Compound; System; Theory; Remark; Result
pyrrole adsorbed on α-cristobalite SiO2(101) with 2.4 OSiMe3 and 2.4 OH per nm²; coverage 0.61 per nm², intact; RPBE-D3//r²SCAN+rVV10; "not checked against measurements; one of several forms of this termination"; Ead (negative values indicate attraction to the surface) -0.60 eV
adsorbed N2O on fluorinated monoclinic-phase HfO2(001) with a bridging F density of 7.6 nm⁻²; coverage 0.95 per nm², intact; HSE06-D3//r²SCAN+rVV10; "not checked against measurements; one of several forms of this termination; the surface is metastable, as it has a lower form"; Ead (negative values indicate attraction to the surface) -0.52 eV
SiCl2F2* on Si-terminated CoSi2(111); -; r²SCAN+rVV10//rev-vdW-DF2; the same calculation in rev-vdW-DF2 missed its lab check; "adsorption energy, with more negative values meaning stronger binding -0.35 eV; formation energy w.r.t. HF(g) + SiH4(g) + HCl(g) + H2(g) -4.76 eV"
CoCp2 adsorbed on β-Si3N4(0001) with 6.0 OH and 6.0 NH per nm²; coverage 0.67 per nm², intact; RPBE-D3//r²SCAN+rVV10; "not checked against measurements; the surface is metastable, as it has a lower form"; Ead (negative values indicate attraction to the surface) -0.49 eV
adsorption system of PH3 on hydroxylated ZrO2(-111) (monoclinic phase), 4.5 bridging OH nm^-2; coverage 0.75 per nm², intact; RPA@PBEsol//r²SCAN+rVV10; not checked against measurements; Ead (negative values indicate attraction to the surface) -0.52 eV
MeOH adsorbed on amorphous Al2O3 with 7.2 OH per nm²; coverage 0.90 per nm², intact; r²SCAN+rVV10; "not checked against measurements; one small patch, and a learned potential made the glass; the surface is metastable, as it has a lower form"; Ead (negative values indicate attraction to the surface) -1.10 eV
SiI3N(CH3)2 adsorbed on Si-terminated ZrSi2(021) (axes c < a < b); -; r²SCAN+rVV10//rev-vdW-DF2; "the same calculation in rev-vdW-DF2 missed its lab check; some starts fell apart, so it may be short-lived"; "adsorption energy, with more negative values meaning stronger binding -0.99 eV; E_form relative to CH4, NH3, SiH4, HI and H2 gases -1.51 eV"
atomic O adsorbed on GaN(0001), with three Cl for every four top Ga atoms; coverage 0.95 per nm²; rev-vdW-DF2//r²SCAN+rVV10; "not checked against measurements; the slab has an unscreened polarization field; a bond of the surface opens"; "Ead (negative values indicate attraction to the surface) -2.81 eV; E_ads (vs. ½ O2) 0.27 eV"